When HfPt8 in I4/mmm is calculated with r²SCAN+SOC, the formation energy is -0.53 eV/atom.